First-principles data

Compound & System & Method & Remark & Core-level O 1s binding energy (from the vacuum level of the adsorbate-free surface, calibrated to one measured line) [eV] & Core-level O 1s binding-energy shift (relative to the substrate's own line) [eV] & Final-state (screening) part of the O 1s shift (relative to the substrate's own line) [eV] \\
\hline
dried amorphous SiO$_{2}$ surface with strained, exposed Si and a free OH density of 1.4 nm⁻² & surface O atom (bonded to O and Si; 0.7 Å below the adsorbate-free surface's top heavy atom; one of 2 alike) beside reacted F2 (split into 2 × F (on Si)), surface coverage 0.69 nm⁻² & r²SCAN ΔSCF on r²SCAN+rVV10 geometries & its lab check passed, but had no case like this; one small patch, and a learned potential made the glass; the surface is metastable, as it has a lower form; other products may be lower; less sure, as electrons probably drifted into a level that the hole pulls down & 539.39 & 1.23 & -0.32 \\